Crystal; Space group; Functional; Density of states N(E) averaged over approximately E_F ± 0.2 eV [states/eV per atom]; Largest local magnetic moment (spin contribution) [Bohr magnetons]; Maximum absolute site-resolved orbital moment m_orb [Bohr magnetons]
Mn2HgC; R-3m; PBEsol+SOC; 0.535; 2.414; 0.020